With EAM (force field), we obtain for the (101) surface of Ta5Mo4Pt (P4/mmm) (9.5 Å film) an E<sub>surf</sub> of 2.47 J/m2.